Calculated properties

compound & space group & system & experimental value & functional & calculated band gap [eV] \\
\hline
Al$_{8}$Mn$_{4}$Lu & I4/mmm, #139 & at p = 8 GPa & - & DFT-r2SCAN & 0.00 \\
CuAgIr & Imm2, #44 & at p = 3 GPa & - & rSCAN & 0.00 \\
Ba3EuSi8 & Cmmm & - & - & PW91 & 0.00 \\
GaSc$_{4}$YN$_{6}$ & C2, #5 & - & - & DFT-HSE06 & 1.58 \\
ordered InAl$_{0.75}$Ga$_{0.25}$S$_{3}$ & R3, #146 & - & - & HSE06@PBE & 1.85 \\
AgCu2Sn & Pmn21 & -0.5% biaxial strain in the (001) plane & - & DFT (LDA) & 0.00 \\
MgGaScO$_{4}$ & R3m, #160 & (10$\bar{1}$0) biaxial strain, ε = +4.5% & - & DFT-PBE & 2.62 \\
GaInO$_{3}$ & R3c, #161 & +4.5% [0001] uniaxial strain & unstrained GaInO3 (β-Ga2O3 type, C2/m): band gap 3.3 eV (approximate) & HSE06@PBE & 3.11 \\
AlBaSiH & P3m1, #156 & (0001) biaxial strain, ε = +1% & - & HSE06@PBE & 1.07 \\
perovskite MgKF$_{3}$ & Pm$\bar{3}$m, #221 & - & - & DFT-PBEsol & 7.11 \\
SnHfSr$_{2}$Te$_{6}$ & P$\bar{3}$m1, #164 & at p = 3 GPa & - & DFT-PBE & 0.00 \\
VTiSi$_{4}$ & F222, #22 & (100) biaxial strain, ε = -2.4% & - & DFT-PBE & 0.00 \\